compound & symmetry & case & functional & work function [eV] \\
\hline
CaPdAgGe$_{2}$ & I$\bar{4}$m2 & (1 0 1) surface plane, top layer a half-occupied layer of Ca, then Pd & r²SCAN & 3.2 \\